Bi2 Ni1 Pd8 Pt1 (C2/m) (3 GPa) was studied in r²SCAN, where its density of states within about 0.4 eV of the Fermi energy equals 0.803 states/eV per atom. Al3 C1 Hf6 N2 (C2/m) was studied in AM05, where its density of states within about 0.4 eV of the Fermi energy equals 0.313 states/eV per atom. titanium(II) sulfide (TiS) (Pnma) (constrained to the TiSe lattice) was studied in HSE, where its density of states within about 0.4 eV of the Fermi energy equals 0.332 states/eV per atom and its frequency of the highest optical mode at Γ in the computed cell equals 348.8 1/cm. Within r2SCAN+D3(BJ)-ATM, Al3 Cu1 Ti2 (R3̄m) is found to have a density of states within about 0.4 eV of the Fermi energy of 0.510 states/eV per atom, a spin polarization ratio near the Fermi energy of -32.73 % and a maximum spin magnetic moment on a single atom of 0.796 μB.